NdTe, (001) film, about 10 Å thick
functional: PBEsol+SOC
work function: 2.87 eV

CoPtNi2Al2 (P4mm), (110) surface, 4.0 Å film
functional: DFT-PBEsol
work function: 4.86 eV

ordered Mg2In2.5Ga0.5 (P-1), (001)-oriented surface, 13.5 Å thick
functional: DFT-PBEsol
work function: 3.86 eV

SrRhBi (P21/m), (010) surface, 9.0 Å film
functional: optB88-vdW
work function: 3.70 eV

Ru2Al3 (I4/mmm), (101)-oriented surface, 12.0 Å thick
functional: DFT-PBEsol
work function: 4.06 eV

La6AgGa (I4/mmm), (100)-oriented surface, 8.0 Å thick
functional: DFT-HSE06
work function: 2.87 eV

Zr2Ta2MoC5 (Imm2), (010)-oriented surface, 9.0 Å thick
functional: HISS
work function: 3.40 eV

NiAl2 (Immm), (100)-oriented surface, 7.8 Å thick
functional: DFT-HSE06
remark: doubtful: the k-mesh, or the interpolation on it, may be too coarse
work function: 4.62 eV

Zr2CoGe2 (C2/m), (010)-oriented surface, 5.9 Å thick
functional: r2SCAN+rVV10
work function: 4.27 eV

Pd2Au5Ag2, (001) thin film, thickness t ≈ 8 Å (ordered-cell indices)
functional: DFT-HSE06
work function: 4.71 eV

RhAu8 (I4/mmm), (001)-oriented surface, 8.1 Å thick
functional: DFT-r2SCAN
work function: 5.24 eV

CaVGe3 (P63/mmc), (10-10) surface, 15.9 Å film
functional: DFT-PBEsol
work function: 4.16 eV

Ti2NbCN2 (I4/mmm), (110)-oriented surface, 8.6 Å thick
functional: DFT-HSE06
work function: 2.98 eV

iron(II) selenate (Pmn2_1), (100)-oriented surface, 11.9 Å thick
functional: DFT-PBEsol
remark: not the ground state
work function: 5.64 eV

BaMnFeAs2 (I-4m2), (100) surface, 5.9 Å film
functional: DFT-PBEsol
work function: 3.20 eV

Sc4AuGa3 (P4/mmm), (110) surface, 11.8 Å film
functional: DFT-r2SCAN
work function: 4.00 eV

TaNb2Si2 (P4/mbm), (100)-oriented surface, 10.0 Å thick
functional: MS-B86bl
work function: 4.13 eV

ordered Hf0.2Ti0.8C (I4/mmm), (110)-oriented surface, 6.6 Å thick
functional: DFT-HSE06
work function: 4.25 eV

Y3N2 (R-3m), (11-20)-oriented surface, 5.2 Å thick
functional: DFT-HSE06
work function: 2.73 eV

Y3Zn2Ga, (110) thin film, about 8 Å thick, with indium in place of the outermost gallium
functional: DFT-HSE06
work function: 3.79 eV

FePd2Zn (P4/mmm), (110)-oriented surface, 7.8 Å thick
functional: HSE12s
work function: 4.41 eV

LaPdIn2 (Cmcm), (001)-oriented surface, 7.5 Å thick
functional: r2SCAN+D3(BJ)+SOC
work function: 3.85 eV

TiNbMo2 (Fm-3m), (110) surface, 8.9 Å film
functional: DFT-r2SCAN
work function: 4.51 eV

Hf3RhPd2Al3, (10-10) thin film, thickness ≈ 12 Å, indices referred to the ordered cell, Pt substituted for the outermost Pd
functional: DFT-HSE06
work function: 4.11 eV